trigonal Cd4GeSiO8 (No. 156) was studied in DFT-PBEsol, where its density equals 5.940 g/cm³, its mean distance to the nearest neighbour equals 1.882 Å, its lattice constant a equals 6.448 Å, its lattice constant c equals 5.267 Å and its mean distance from the Cd site to its 6 nearest neighbours equals 2.333 Å. tetragonal Sn5STe4 (No. 139) was studied in DFT-PBE, where its density equals 6.009 g/cm³, its mean distance to the nearest neighbour equals 3.065 Å, its lattice constant a equals 4.465 Å, its lattice constant c equals 31.49 Å and its mean distance from the Sn site to its 6 nearest neighbours equals 3.158 Å. Within DFT-PBE, orthorhombic Ga3Al2N2As3 (No. 44) is found to have a density of 4.767 g/cm³, a mean distance to the nearest neighbour of 2.117 Å, a lattice constant a of 3.728 Å, a lattice constant b of 18.55 Å, a lattice constant c of 5.198 Å and a mean distance from the N site to its 4 nearest neighbours of 2.049 Å. Within DFT-PBEsol, trigonal GaAlN2 (No. 156) (P3m1 atomic arrangement with 17% mixed pairs) is found to have a density of 4.742 g/cm³, a mean distance to the nearest neighbour of 1.912 Å, a lattice constant a of 3.147 Å and a lattice constant c of 15.27 Å. Within DFT-PBE, Ba2RuSnO6 (Fm-3m) is found to have a density of 6.964 g/cm³, a mean distance to the nearest neighbour of 2.217 Å, a lattice constant a of 8.258 Å and a mean distance from the Ba site to its 8 nearest neighbours of 2.920 Å. Within DFT-PBE, RuNiAl4 (R-3m) is found to have a density of 4.582 g/cm³, a mean distance to the nearest neighbour of 2.488 Å, a lattice constant a of 4.069 Å, a lattice constant c of 20.30 Å and a mean distance from the Al site to its 10 nearest neighbours of 2.740 Å. Within DFT-PBEsol, tetragonal Zn2SSe (No. 115) is found to have a density of 4.839 g/cm³, a mean distance to the nearest neighbour of 2.359 Å, a lattice constant a of 3.886 Å, a lattice constant c of 5.494 Å and a mean distance from the Zn site to its 4 nearest neighbours of 2.380 Å. monoclinic WV3O8 (No. 12) was studied in DFT-r2SCAN, where its density equals 6.196 g/cm³, its mean distance to the nearest neighbour equals 1.932 Å, its lattice constant a equals 9.248 Å, its lattice constant b equals 5.833 Å, its lattice constant c equals 4.618 Å and its β of the conventional cell equals 90.90 °. Within DFT-PBE, trigonal MgZn2SeTe2 (No. 156) is found to have a density of 4.678 g/cm³, a mean distance to the nearest neighbour of 2.629 Å, a lattice constant a of 4.336 Å, a lattice constant c of 10.67 Å and a mean distance from the Zn site to its 4 nearest neighbours of 2.641 Å. Within DFT-PBE, trigonal Ag2Cl (No. 164) is found to have a density of 6.958 g/cm³, a mean distance to the nearest neighbour of 2.796 Å, a lattice constant a of 3.376 Å, a lattice constant c of 6.075 Å and a mean distance from the Cl site to its 6 nearest neighbours of 2.796 Å. cubic Sr2ZrTiO6 (No. 225) was studied in DFT-r2SCAN, where its density equals 5.209 g/cm³, its mean distance to the nearest neighbour equals 2.146 Å, its lattice constant a equals 8.058 Å and its mean distance from the Sr site to its 12 nearest neighbours equals 2.850 Å. Within DFT-r2SCAN, cubic CsLi2Sb (No. 225) is found to have a density of 3.918 g/cm³, a mean distance to the nearest neighbour of 3.331 Å, a lattice constant a of 7.693 Å and a mean distance from the Cs site to its 8 nearest neighbours of 3.331 Å.